With DFT-HSE06, we obtain for V_O near the SiO₂/polar-face 4H-SiC interface (model 3) (2.3 Å into amorphous SiO₂ from interface 2 (C face, (0001̄), of 4H-SiC), site bonded to 2 Si) (remark: one site in one model; a metastable level; this method missed its lab check) a transition level above valence band of 4H-SiC (+2/+1) of 0.10 eV, a transition level below conduction band of 4H-SiC (+2/+1) of 3.04 eV, a transition level above valence band of amorphous SiO2 (+2/+1) of 2.67 eV and a transition level below conduction band of amorphous SiO2 (+2/+1) of 4.80 eV.